Calculated properties

formula	symmetry	functional	mean distance from the Pd site to its 6 nearest neighbours [Å]
IrCo2PdSi4	Pm	PBEsol	2.465